Simulation summary

| compound | symmetry | theory | remark | highest Γ-point phonon frequency [cm⁻¹] |
|---|---|---|---|---|
| Na2BaS2 | P-3m1, #164 | GGA-PBEsol | without LO-TO splitting | 219 |